DFT results

Compound & Symmetry & Case & Method & Remark & Result \\
\hline
one Pd atom adsorbed on 2% biaxially tensile-strained free-standing pristine graphene & - & landing site, 72 atoms in the sheet supercell & r²SCAN+rVV10 & - & work function on the adatom side of the sheet 4.08 eV \\
clean Si(100)-p(2×2) with buckled dimers & - & one impact of a neutral 5 eV Cl atom, incident along the normal, on a line that passes 1.79 Å from Si at the top and 0.84 Å from Si 1.4 Å below the top, slab at 0 K & PBEsol on r²SCAN geometries & not checked against measurements; one trajectory, not a mean & lasting energy change (of the relaxed slab holding the Cl and whatever left it, at rest, over the untouched slab and the free projectile) -3.75 eV \\
the aqueous cleavage of the Si-O bond of SiF3-OAs(OH)2 (a cluster model of arsenic-doped oxide) by OH⁻ & - & 3 further explicit waters, etchant at 1 mol/L, associative path & r²SCAN-D4/SMD//B3LYP-D4 & this method missed its lab check; in ωB97M-V/SMD it lies below a neighboring minimum, so is no barrier from that side & ΔG(TS4) vs. separated reactants (H transfer, 25 °C) -24.9 kJ/mol; Gibbs energy of the fifth transition state relative to the separated reactants (Si-O breaks and H transfer, 25 °C) -28.8 kJ/mol \\
InGaZnO$_{4}$ quenched into the amorphous state at 3 K ps⁻¹ & - & O atom (bonded to 1 In, 1 Ga and 1 Zn at 1.82 to 2.05 Å), no defects, quench #7 & r²SCAN with semicore states & such values missed their lab check; a learned potential made the glass & ¹⁷O C_Q 4.76 MHz \\
the gas-phase reaction HfCp2Cl2 + Si(OH)(CH3)(OSiH3)2 → Hf(OSi(CH3)(OSiH3)2)Cp2Cl + HCl & - & second reactant: a molecular model of a silanol beside a methyl; surface modeled: a low-k organosilicate & r²SCAN-D4//ωB97X-D3(BJ) & not checked against measurements; the saddle lies below the separated products & enthalpy of activation at 298 K (singlet pathway, from separated reactants) -13.1 kJ/mol \\
isolated Nb adatom on the clean, Ti-terminated TiN(111) surface & - & - & rev-vdW-DF2 & the same calculation in r2SCAN+rVV10 missed its lab check on barriers; the program warned about an electronic state & adatom migration barrier for hopping in the most favorable direction 0.195 eV \\
short-circuited ZrN(111)/wz-GaN(0001)/ZrN(111) heterostructure with each electrode terminated by its Zr plane & - & 8-cation-layer film, NaCl-type ZrN coherently strained to it, single domain, atomically abrupt interfaces, polarization pointing from layer 1 to the last layer & r²SCAN+rVV10 & not checked against measurements & layer-resolved density of states at E$_{F}$ for cation layer 1 0.10 per eV per cation; layer-resolved density of states at E$_{F}$ for cation layer 2 0.017 per eV per cation; layer-resolved density of states at E$_{F}$ for cation layer 3 0.0067 per eV per cation; layer-resolved density of states at E$_{F}$ for cation layer 4 0.0026 per eV per cation; layer-resolved density of states at E$_{F}$ for cation layer 5 0.0012 per eV per cation; layer-resolved density of states at E$_{F}$ for cation layer 6 0.0017 per eV per cation \\
gaseous Ti(CF3)(OMe)3⁻ & - & doublet, anion of: trimethoxo(trifluoromethyl)titanium & ωB97X-D3(BJ) & - & lowest Hirshfeld spin population on any one OMe ligand 0.01; highest sum of Hirshfeld atomic spin populations over one methoxido ligand 0.05 \\
quartz (SiO$_{2}$) & P3$_{2}$21, No. 154 & nitrogen–carbon complex (NO–CO), charge 0, spin 1/2, about C1 symmetry, nucleus: Si with 3 O at 1.62 to 1.64 Å and 1 C at 1.87 Å, 1.87 Å from the atom with the most spin & HSE06 & the isotropic part lacks core polarization & smallest-magnitude principal value of the ²⁹Si hyperfine tensor 25.3 MHz; ²⁹Si A-tensor principal component of second-largest magnitude 33.2 MHz; largest-magnitude principal value of the ²⁹Si hyperfine tensor 36.8 MHz \\
gas-phase reaction MoOI3 → MoOI2 + I & - & - & r²SCAN-D4//PBE0-D3(BJ) & not checked against measurements & ΔH$_{rxn}$ at 298 K 226.2 kJ/mol \\
N substituting for the C atom at a dangling-bond site (three Si back bonds) near the interface between SiO$_{2}$ and the polar faces of 4H-SiC & - & in the 4H-SiC, 1.0 Å away from interface 2 with SiO$_{2}$, C face (000$\bar{1}$) & HSE06 & one site in one model; not checked against measurements & passivation reaction energy (negative if exothermic) exchanging atoms with N2 molecules and graphite (Fermi level at mid-gap of 4H-SiC) -3.25 eV \\
single Al atom on freestanding 1H-MoSe$_{2}$ monolayer with one Se vacancy in the top Se layer & - & - & RPBE on r²SCAN+rVV10 geometries & the same calculation in r2SCAN+rVV10 missed its lab check & maximum binding energy over all sites, relative to the free atom (positive = bound) 2.30 eV; energy of the transition state for crossing the sheet, with the free atom as zero 0.60 eV; energy at the global minimum site vs. adatom on the pristine sheet -1.51 eV; transition-state energy for passing through the sheet, relative to an adatom on the pristine sheet 1.38 eV \\